DFT results

PBEsol predicts that silicon on the aluminum site (SiAl) (12-fold site) in tetragonal Al4Co [I4/mmm] (1 in 36) has a density of states N(E) averaged over approximately E_F ± 0.4 eV of 0.452 states/eV per atom.
PBEsol predicts that MoNiP [Pnma] has a density of states N(E) averaged over approximately E_F ± 0.4 eV of 0.753 states/eV per atom.
rev-vdW-DF2 gives rhombohedral Mo4NbTa2Ti [R-3m] a density of states N(E) averaged over approximately E_F ± 0.4 eV of 0.993 states/eV per atom.
WC predicts that P substituting for N (site 2 of 2) in Nb7C3N4 [P-6m2] (8.33% P) has a density of states N(E) averaged over approximately E_F ± 0.4 eV of 0.484 states/eV per atom.
PBEsol gives a neutral missing phosphorus atom (VP) (next to 3 Hf and 6 Os) in trigonal OsHfP [P31m] (27-atom cell) a density of states N(E) averaged over approximately E_F ± 0.4 eV of 0.383 states/eV per atom.
MVS predicts that sulfur on the selenium site (SSe) in orthorhombic Sc3SiSe2 [Immm] (10% S) has a density of states N(E) averaged over approximately E_F ± 0.4 eV of 0.318 states/eV per atom.
vdW-DF2 predicts that Ga substituting for Zn in SrPtZn [P63/mmc] (1 in 8) (remark: doubtful) has a density of states N(E) averaged over approximately E_F ± 0.4 eV of 0.369 states/eV per atom.
r²SCAN predicts that a neutral Ti-on-Zn antisite in TiRh5Zn2 [I4/mmm] (32-atom cell) has a density of states N(E) averaged over approximately E_F ± 0.4 eV of 0.601 states/eV per atom.
HSE06 predicts that zinc on the silicon site (ZnSi) in CsCl-type CoSi [Pm-3m] (1 in 16) has a density of states N(E) averaged over approximately E_F ± 0.4 eV of 0.103 states/eV per atom, a spin polarization near the Fermi level of 47.08 %, a net spin magnetization integrated over the cell of 14.39 μB and a largest on-site spin moment of 1.069 μB.
r2SCAN+rVV10 gives NbRuNiAl [I-4m2] a density of states N(E) averaged over approximately E_F ± 0.4 eV of 0.609 states/eV per atom.
r²SCAN predicts that Mg5Pt6Ni [Immm] has a density of states N(E) averaged over approximately E_F ± 0.4 eV of 0.458 states/eV per atom.
revTPSS gives W5Al6 [Cmmm] a density of states N(E) averaged over approximately E_F ± 0.4 eV of 0.541 states/eV per atom.